Calculations on the (331) surface plane of antifluorite Rh₂P with r2SCAN yield a surface energy of 1.89 J/m².

Calculations on tetragonal GaInCuLiTe₄ (space group I4̄, No. 82) with r2SCAN+rVV10 yield a shear modulus of 18 GPa and a Young's modulus of 47 GPa.

Calculations on tetragonal GaCa₂PN₄ (space group I4̄, No. 82) with r2SCAN yield a bulk modulus of 135 GPa.

Calculations on orthorhombic NpBaO₄ (space group Pbcm, No. 57) with r2SCAN yield a largest atomic moment of 0.91 μB, a magnetisation of 0.00 T and a lead of parallel spins over the best other order of -5 meV per magnetic atom.

With r2SCAN, we obtain for the (101̄0) surface plane of hexagonal InHf₂N (space group P6₃/mmc, No. 194) a surface energy of 1.52 J/m².

Calculations on the point defect Cu_Mg in hexagonal ZnMg₈N₆ (space group P6₃/mcm, No. 193) with the study of a defect (r2SCAN, against HSE06's band edges) yield a defect's formation energy in mid-gap, under the growth that favours it of 1.66 eV.

With r2SCAN+U, we obtain for monoclinic Ni₂Ge₃O₈ (space group C2/m, No. 12) a shear modulus of 80 GPa and a Young's modulus of 207 GPa.

Calculations on cubic GaAuTi₆ (space group Pm3̄, No. 200) with r2SCAN (remark: the magnetic order is undecided) yield a net magnetic moment of 0.00 μB per atom.

Calculations on orthorhombic BiSb₃S₆ (space group Pmc2₁, No. 26) with G0W0 from r2SCAN, before the exciton yield a calculated band gap by G0W0, before the exciton of 1.84 eV.

With HSE06+D3, we obtain for AgCdInS3 (space group Cc) a calculated band gap of 1.76 eV.

Calculations on tetragonal Ce₄AsS₃ (space group I4/mmm, No. 139) with PBEsol yield a formation energy of -1.90 eV per atom.

Calculations on the point defect Cᵢ in monoclinic Cu₁₀BaP₄ (space group C2/m, No. 12) with r2SCAN yield a binding energy of one added C atom of -2.52 eV, a volume that one added C atom takes up of 14.6 Å³ and a change of the cell's net moment with one C atom added of 0.00 μB.

Calculations on the point defect Co_Al in tetragonal ordered Ga₀.₇₅Al₀.₂₅P (space group I4̄2m, No. 121) with the study of a defect (r2SCAN, against HSE06's band edges) yield a defect's formation energy in mid-gap, under the growth that favours it of 1.16 eV.

With r2SCAN, we obtain for the (011̄) surface plane of triclinic Al₁₂Fe₇ (space group P1̄, No. 2) a surface energy of 1.73 J/m².

With RPBE, we obtain for the (131) surface plane of monoclinic Nb₅ZrC₅ (space group Cm, No. 8) an adsorption energy of N by RPBE of -1.50 eV.

With r2SCAN+U (on a learned potential's structures, which DFT didn't relax again where its forces were small, with any size correction from that potential's own relaxations), we obtain for orthoferrite FeSmO₃ (space group Pnma, No. 62) (remark: here with no correction for the supercell's size) a migration barrier for O by vacancies along the easiest path of 0.62 eV.

Calculations on monoclinic SbSe₂ (space group C2/m, No. 12) with DD-r2SCANH with spin-orbit coupling yield a calculated band gap of 1.11 eV.

With HSE06, we obtain for tetragonal Cd₂GeSe₄ (space group I4̄, No. 82) a volume of 27.4 Å³ per atom.

With r2SCAN, we obtain for W2MnB2 (space group P4/mbm) a formation energy of -0.43 eV per atom.

With PBEsol, we obtain for the (321) surface of tetragonal Mo5Si3 (space group I4/mcm) a surface energy of 2.75 J/m².

With r2SCAN, we obtain for hexagonal Sn₄Ti₆Hf (space group P6₃/mmc, No. 194) a formation energy of -0.31 eV per atom.

With HSE06, we obtain for monoclinic NbHfNa₃Si₃O₁₂ (space group Cc, No. 9) a calculated least direct gap of 4.77 eV.

Calculations on the (112̄2) surface plane of hexagonal OsZrSi (space group P6̄2m, No. 189) with r2SCAN yield a surface energy of 2.50 J/m².

Calculations on the point defect Siᵢ in orthorhombic ordered Cd₀.₂Zn₀.₈Te₀.₈Se₀.₂ (space group Imm2, No. 44) with r2SCAN+rVV10 yield a binding energy of one added Si atom of -3.41 eV, a volume that one added Si atom takes up of 29.4 Å³ and a change of the cell's net moment with one Si atom added of 0.00 μB.

With r2SCAN, we obtain for triclinic Ag₅Se₃ (space group P1̄, No. 2) a shear modulus of 9 GPa and a Young's modulus of 26 GPa.

Calculations on rhombohedral Ag₃YCl₆ (space group R3̄, No. 148) with r2SCAN yield a density of 4.11 g/cm³, an energy above competing phases of 11 meV/atom and a cohesive energy of 3.48 eV/atom.

Calculations on the (100) surface of Cu3WO6 (space group Pa-3) with r2SCAN yield an ionization potential of 6.93 eV.

Calculations on AlGeO3 (space group P-31m) (compare: mixture) with RPBE yield a volume in RPBE of 12.35 Å³ per atom and a formation energy in RPBE of -2.066 eV per atom.

With r2SCAN, we obtain for cubic In₂Rh₃Hf₂ (space group Pn3̄m, No. 224) a density of 11.42 g/cm³, an energy above competing phases of 110 meV/atom, a cohesive energy of 5.53 eV/atom and a states at Fermi level of 0.76 per eV per atom.

With r2SCAN, we obtain for the (112̄1) surface plane of hexagonal CuSb (space group P6₃/mmc, No. 194) a surface energy of 0.62 J/m².

With BEEF-vdW, on RPBE's structures, we obtain for the (130) surface plane of orthorhombic Ni₅Si₂ (space group Cccm, No. 66) an adsorption energy of H by BEEF-vdW of -0.59 eV, an adsorption energy of S by BEEF-vdW of -1.72 eV and an adsorption energy of H less that of S by BEEF-vdW of 1.12 eV.

Calculations on orthorhombic Zn₂HgSe₂S (space group Cmc2₁, No. 36) with derived from a search for surface states (r2SCAN+rVV10) (remark: may differ on a face or cut of like energy) yield a share of the crystal's semilocal gap that the face keeps of 100 %.